DFT results

According to r2SCAN+rVV10, a surface Ir atom (bonded to 9 Ir, and to F of the adsorbate; 1.2 Å below the adsorbate-free surface's top heavy atom; one of 3 alike) beside reacted ClF3 (split into Cl (on Ir) and 3 × F (on Ir)) on Ir(111) with one fcc-bound O atom per four top-layer Ir atoms (2×2 periodicity) (coverage 0.98 per nm²) (remark: other products may be lower) has a d_min(Ir–Ir) of 2.68 Å, a largest bond length d(Ir–Ir) of 2.74 Å and an iridium–fluorine bond distance to the adsorbate of 1.94 Å.